r2SCAN meta-GGA gives the Ho(TeO3)Cl (1 0 1) surface (Pnma) (top layer O, then Te and Cl) (remark: 4f levels left out) an E − E_VBM of occupied surface states of 0.71 eV and an average surface stress (fxx + fyy)/2 (positive in tension) of 0.9 N/m.
r2SCAN meta-GGA predicts that the α-Gd2Si2O7 (0 1 0) surface (top layer O (out of 3 O), then O, 2 O (out of 3 O) and Si) has an E − E_VBM of occupied surface states of 0.33 eV, a depth of empty surface states below the conduction band minimum of 0.21 eV and an average surface stress (fxx + fyy)/2 (positive in tension) of 1.6 N/m.
r2SCAN+rVV10 predicts that the C20H12Cd3N14S6 (1 1 0) surface (P-1) (top layer S (out of CS), then C (out of CS) and CdCN) has an E − E_VBM of occupied surface states of 0.50 eV and an average surface stress (fxx + fyy)/2 (positive in tension) of 0.1 N/m.
r2SCAN+U gives the spinel Ni2GeO4 (1 0 0) surface (top layer a half-occupied layer of Ni2O4, then Ge) an E − E_VBM of occupied surface states of 0.55 eV and an average surface stress (fxx + fyy)/2 (positive in tension) of -0.5 N/m.
r2SCAN+U gives the WSi2O6 (1 1 -1) surface (C2/c) (top layer O, then Si) an E − E_VBM of occupied surface states of 0.23 eV and an average surface stress (fxx + fyy)/2 (positive in tension) of -0.6 N/m.
r2SCAN+U gives the SrNi2V2O8 (1 1 0) surface (I41cd) (top layer a half-occupied layer of O, then O (out of NiV2O4), NiV2O3 (out of NiV2O4), a half-occupied layer of O, O, Sr2Ni2O2, O and 2 O) an E − E_VBM of occupied surface states of 0.96 eV and an average surface stress (fxx + fyy)/2 (positive in tension) of 0.1 N/m.
r2SCAN+rVV10 gives the (100) surface of Ba5Fe4S11 (Pmn21) (ending in S over Ba and BaS) an E − E_VBM of occupied surface states of 0.12 eV and an average surface stress (fxx + fyy)/2 (positive in tension) of 0.2 N/m.
r2SCAN+U gives the (001) surface of Fe2O2(TeO3) (P21/c) (ending in O over O and Fe) an E − E_VBM of occupied surface states of 0.21 eV and an average surface stress (fxx + fyy)/2 (positive in tension) of 0.0 N/m.
r2SCAN meta-GGA predicts that the SrZr(BO3)2 (10-14) surface (R-3) (top layer O, then O and SrZrB2O2) has an E − E_VBM of occupied surface states of 0.81 eV and an average surface stress (fxx + fyy)/2 (positive in tension) of 1.4 N/m.
r2SCAN meta-GGA gives the Ag2Te4O11 (0 1 0) surface (P-1) (top layer 2 O, then O) an E − E_VBM of occupied surface states of 0.18 eV, a depth of empty surface states below the conduction band minimum of 0.48 eV and an average surface stress (fxx + fyy)/2 (positive in tension) of 0.6 N/m.
r2SCAN meta-GGA gives a (0 0 1) slab of VO(AsO4) (Pnma) (top layer 2 O (out of VO2), then V (out of VO2), O, As, 4 O, As, O, VO2 and VO2) an E − E_VBM of occupied surface states of 0.23 eV and an average surface stress (fxx + fyy)/2 (positive in tension) of 0.8 N/m.
r2SCAN meta-GGA gives a (10-10) slab of quartz (SiO2) (P3221) (top layer Si, then O) an E − E_VBM of occupied surface states of 1.88 eV, a depth of empty surface states below the conduction band minimum of 0.30 eV and an average surface stress (fxx + fyy)/2 (positive in tension) of -0.3 N/m.
r2SCAN meta-GGA predicts that the BaC2O4 (-1 1 2) surface (P-1) (top layer 2 O (out of BaO2), then Ba (out of BaO2) and O) has an E − E_VBM of occupied surface states of 0.38 eV and an average surface stress (fxx + fyy)/2 (positive in tension) of 0.7 N/m.
r2SCAN meta-GGA gives the double perovskite Sr2NdBiO6 (0 1 0) surface (top layer O, then O and SrO) (remark: 4f levels left out) an E − E_VBM of occupied surface states of 0.66 eV, a depth of empty surface states below the conduction band minimum of 0.27 eV and an average surface stress (fxx + fyy)/2 (positive in tension) of 0.3 N/m.
r2SCAN meta-GGA predicts that the 3R-LaCuO2 (01-12) surface (top layer O, then LaCu) has an E − E_VBM of occupied surface states of 0.34 eV and an average surface stress (fxx + fyy)/2 (positive in tension) of 0.3 N/m.
r2SCAN meta-GGA gives the Mg2AsN3 (1 1 0) surface (Cmc21) (top layer N, then MgAsN) an E − E_VBM of occupied surface states of 0.13 eV, a depth of empty surface states below the conduction band minimum of 0.48 eV and an average surface stress (fxx + fyy)/2 (positive in tension) of -1.1 N/m.